{"formula": "amorphous InGaZnO4 of low density (5.53 g/cm³)", "case": "O atom (of a hydroxyl; neighbours Zn at 2.05 Å (which has 4 O), In at 2.12 Å (5 O); H at 0.967 Å; 0.97 Å from the defect) at interstitial H (charge +1; as a hydroxyl; nearest metals In at 2.5 Å, Zn at 2.6 Å, Zn at 2.8 Å, Ga at 2.9 Å and Zn at 3.2 Å)", "xc": "HSE06 ΔSCF on r2SCAN geometries", "remark": "a learned potential made the glass; without the cell's charged background, about 0.2 eV higher per unit of positive charge", "O 1s XPS binding energy shift vs. the mean over O atoms in the defect-free film [eV]": 1.39}